First-principles data

Fe2Sn [Pnma] was studied in r2SCAN, where its distance between nearest iron atoms equals 2.53 angstrom and its first-neighbor distance r(Fe–Sn) equals 2.69 angstrom.
Y6NiSe5 [C2/m] was studied in r2SCAN, where its first-neighbor distance r(Y–Ni) equals 2.67 angstrom and its first-neighbor distance r(Y–Se) equals 2.89 angstrom.
Within r²SCAN+U, AcAl2CrO6 [C2/c] is found to have a first-neighbor distance r(Al–O) of 1.75 angstrom, a first-neighbor distance r(Cr–O) of 2.01 angstrom and a first-neighbor distance r(Ac–O) of 2.56 angstrom.
Within r2SCAN, Ca8Rh2Pd [Cm] is found to have a first-neighbor distance r(Ca–Rh) of 2.84 angstrom and a first-neighbor distance r(Ca–Pd) of 3.02 angstrom.
Na2Ca2NpO6 [C2/m] was studied in r²SCAN+U, where its first-neighbor distance r(Np–O) equals 2.04 angstrom, its first-neighbor distance r(Ca–O) equals 2.30 angstrom and its first-neighbor distance r(Na–O) equals 2.46 angstrom.
BiPdSe [F-43m] was studied in r2SCAN, where its first-neighbor distance r(Bi–Pd) equals 2.84 angstrom and its first-neighbor distance r(Pd–Se) equals 2.84 angstrom.
Within r2SCAN, SrCuZn [P-6m2] is found to have a first-neighbor distance r(Cu–Zn) of 2.50 angstrom and a first-neighbor distance r(Sr–Cu) of 3.32 angstrom.
Ca6MgNi2 [Immm] was studied in r2SCAN, where its distance between nearest nickel atoms equals 2.30 angstrom, its first-neighbor distance r(Ca–Ni) equals 2.94 angstrom and its first-neighbor distance r(Ca–Mg) equals 3.26 angstrom.